Computed values

hexagonal La3AlTiS7(10-10) surface (P63, #173), outermost layer S, subsurface S and La, from the bulk band edges by DFT-r2SCAN -> EA 4.04 eV
monoclinic SRO (SrRuO3) (Cm, #8), (110) face, outermost layer Sr, subsurface O and 2 O, from the bulk band edges by DFT-HSE06 -> EA 3.64 eV
cubic magnesium peroxide (MgO2) (Pa-3, #205), (210) face, outermost layer O, subsurface Mg, from the bulk band edges by DFT-r2SCAN -> EA 1.54 eV
BiSc3S6 (P21/m), (10-1) surface, ending in S over Sc, from the bulk band edges by DFT-HSE06 -> EA 3.89 eV
cubic La3Au3Bi4(100) surface (I-43d, #220), outermost layer 2 Bi, subsurface La2Au2, from the bulk band edges by r2SCAN+rVV10 -> EA 3.84 eV
hexagonal ordered Ba0.5Ca0.5As(10-10) surface (P-6m2, #187), outermost layer Ba, subsurface 2 As, from the bulk band edges by r2SCAN+rVV10 -> EA 1.64 eV
monoclinic Ba2CaIn2P4(001) surface (C2/m, #12), outermost layer Ba, subsurface P, from the bulk band edges by DFT-HSE06 (remark: The ionisation energy lies outside the usual range, so it may be wrong) -> EA 0.77 eV
rhombohedral LaY2ScSe6(01-12) surface (R3, #146), outermost layer 2 Se, subsurface La, from the bulk band edges by r2SCAN+rVV10 -> EA 3.30 eV